First-principles data

At the r2SCAN+rVV10 with HSE06 band edges level, Se on Ga's site in BaGa2Se4 [Cccm] (in the growth that favours it most) shows an E_f(q = -3, E_F = E_VBM) of 7.74 eV.
At the r2SCAN with HSE06 band edges level, a vanadium vacancy in LaO4V [P21/c, No. 14] (defect formation energy minimized over growth conditions) shows an E_f(q = -3, E_F = E_VBM) of 13.20 eV, an E_f(q = -4, E_F = E_VBM) of 17.26 eV and an E_f(q = -5, E_F = E_VBM) of 20.08 eV.
According to r2SCAN+rVV10 with HSE06 band edges, a Sn-for-In substitution in beta-NaFeO2-type InLiSe2 (defect formation energy minimized over growth conditions) has an E_f(q = +1, E_F = E_VBM) of -1.20 eV and an E_f(q = -1, E_F = E_VBM) of 2.77 eV.
According to r2SCAN with HSE06 band edges, Nb on Si's site in Be2Si2AsP3 [C2] (in the growth that favours it most) has an E_f(q = +1, E_F = E_VBM) of 2.01 eV, an E_f(q = 0, E_F = E_VBM) of 2.65 eV, an E_f(q = -1, E_F = E_VBM) of 4.10 eV and an E_f(q = -2, E_F = E_VBM) of 6.68 eV.
At the r2SCAN+rVV10 with HSE06 band edges level, a N-for-Te substitution in Ag2Al2Se3Te [C2, No. 5] (defect formation energy minimized over growth conditions) shows an E_f(q = 0, E_F = E_VBM) of 3.27 eV and an E_f(q = -1, E_F = E_VBM) of 3.36 eV.
At the r2SCAN with HSE06 band edges level, interstitial O in NdGa3(BO3)4 [R32] (in the growth that favours it most) (remark: further charges may be stable) shows an E_f(q = 0, E_F = E_VBM) of 3.25 eV, an E_f(q = -1, E_F = E_VBM) of 5.53 eV and an E_f(q = -2, E_F = E_VBM) of 8.77 eV.
At the r2SCAN with HSE06 band edges level, a P-for-S substitution in Be2STe [I-42d, No. 122] (defect formation energy minimized over growth conditions) (remark: further charges may be stable) shows an E_f(q = 0, E_F = E_VBM) of 0.84 eV and an E_f(q = -1, E_F = E_VBM) of 1.67 eV.
At the r2SCAN with HSE06 band edges level, a Cd-on-Cu antisite defect in Ba2Cd2Cu2S5 [C2/m, No. 12] (defect formation energy minimized over growth conditions) shows an E_f(q = +1, E_F = E_VBM) of 0.07 eV, an E_f(q = -1, E_F = E_VBM) of 2.98 eV, an E_f(q = -2, E_F = E_VBM) of 5.29 eV and an E_f(q = -3, E_F = E_VBM) of 7.20 eV.